Computed values

## BaAlInO₄ (P6₃, No. 173)
HSE06 results
remark: doubtful: it includes the strain energy of another functional's geometry
mixing energy relative to BaAl₂O₄ and BaIn₂O₄ in the P6322 structure: -1.985 meV/atom

## ordered BaAl₀.₅In₁.₅O₄ (P3, No. 143)
HISS+SOC results
remark: doubtful: it includes the strain energy of another functional's geometry
mixing energy relative to BaAl₂O₄ and BaIn₂O₄ in the P6322 structure: 10.82 meV/atom